Calculated properties

crystal	system	functional	remark	result
hydroxylated α-cristobalite SiO<sub>2</sub>(101) (single silanols, 4.9 OH/nm²)	reaction O-Si(NCO)3* + NH3 → O-Si(NCO)2(NH2)* + HNCO (co-reactant's ligand exchange; following O-H* + Si(NCO)4 → O-Si(NCO)3* + HNCO; the grafted Si is bonded to one O of the surface), simulation cell of area 1.63 nm²	transition-state theory on HSE06-D3(BJ)//r2SCAN+rVV10	r2SCAN+rVV10 missed its lab check on barriers; other bonds change too; the reference surface relaxed to a lower form	log10 of the rate constant of crossing the barrier in s⁻¹ (from the adsorbed state, 300 °C) 4.2; log10 of the rate constant of crossing the barrier in s⁻¹ (from the adsorbed state, 400 °C) 5.6
H-terminated Ge(111) (one H per surface Ge atom)	etch step (*Ge)SiBr3 → *GeBr + SiBr2(g) (SiBr2 leaving), in-plane cell area of 1.25 nm²	transition-state theory on r2SCAN+rVV10	this method missed its lab check on barriers; the products lie above the transition state; the saddle may be that of another motion	log10 of the rate constant of crossing the barrier in s⁻¹ (25 °C) -15.9; log10 of the rate constant of crossing the barrier in s⁻¹ (250 °C) -3.3; log10 of the rate constant of crossing the barrier in s⁻¹ (600 °C) 3.4
β-Si3N4(0001) with 6.0 NH2 and 6.0 NH per nm²	reaction N-H* + SiMe(OMe)3 → N-SiMe(OMe)2* + MeOH (first ligand exchange), 1.50 nm² cell	transition-state theory on rev-vdW-DF2//r2SCAN+rVV10	r2SCAN+rVV10 missed its lab check on barriers; a higher saddle may lie on the way	log10 of the rate constant of crossing the barrier in s⁻¹ (from the adsorbed state, 100 °C) -1.3; log10 of the rate constant of crossing the barrier in s⁻¹ (from the adsorbed state, 200 °C) 1.4; log10 of the rate constant of crossing the barrier in s⁻¹ (from the adsorbed state, 300 °C) 3.1; log10 of the rate constant of crossing the barrier in s⁻¹ (from the adsorbed state, 400 °C) 4.4
clean Si(001)-2×1 with +1.5% in-plane biaxial strain	reaction SiH2Cl2(g) → SiHCl2* + H* (dissociative adsorption) at the two atoms of one dimer (bare Si and bare Si), surface supercell of 2.44 nm²	transition-state theory on r2SCAN+rVV10	this method missed its lab check on barriers	log10 of the rate constant of crossing the barrier in s⁻¹ (from the adsorbed state, 400 °C) 10.1; log10 of the rate constant of crossing the barrier in s⁻¹ (from the adsorbed state, 600 °C) 10.5